GGA-PBEsol run on La2PdNiCu (P2_1/m) finished: shortest interatomic contact = 2.537 Å
r²SCAN run on Pt5Sn (C2/m) finished: shortest interatomic contact = 2.788 Å
GGA-PBEsol run on LiVTiSe4 (Cm) finished: shortest interatomic contact = 2.488 Å
r²SCAN run on Fe3Pt2Ni (C2/m) finished: shortest interatomic contact = 2.526 Å
GGA-PBEsol run on wolframite-type ferrous molybdate (P2/c) finished: shortest interatomic contact = 1.814 Å
HSE run on double perovskite La2NiTiO6 finished: shortest interatomic contact = 1.946 Å
r²SCAN run on Y6C2NTe3 (C2/m) finished: shortest interatomic contact = 2.561 Å
HSE run on Pb5SSe3Te (Cm) finished: shortest interatomic contact = 2.988 Å